Simulation summary

compound  system  method  remark  infrared intensity lost (per cell, as that of one line of the same height) [km/mol]
clean Ru(0001)  loss peak (mostly the umbrella of CH3 bonded to C) in the infrared difference spectrum (after less before, reacting groups only, field normal to the surface, 20 cm-1 line width) of the step ZnEt* → Zn* + Et* (earlier: ZnEt2 dissociates at its bond to Et), 1.0 nm² surface cell  r2SCAN+rVV10  not checked against measurements; the product may have lower forms  3.1